1. LaHf2Pd9 in P4/mmm, neutral Hf on the Pd site (site 3 of 4), 24-atom cell, chemical potentials of the pure elements: HSE06 (remark: doubtful: it includes the strain energy of another functional's geometry) defect formation enthalpy ΔHf 3.10 eV
2. WMo3Se6Te2 in Imm2, neutral interstitial O atom, 24-atom cell, chemical potentials of the pure elements: PBEsol (remark: doubtful: it includes the strain energy of another functional's geometry) defect formation enthalpy ΔHf 0.89 eV
3. zinc-blende SnC in F-43m, neutral Sn vacancy, 32-atom cell, C-rich: r²SCAN defect formation enthalpy ΔHf 7.22 eV
4. ScZrRuAg in P4mm, neutral Ru vacancy, 32-atom cell, from the pure elements: PET-OMat-S (machine-learned potential) defect formation enthalpy ΔHf 2.02 eV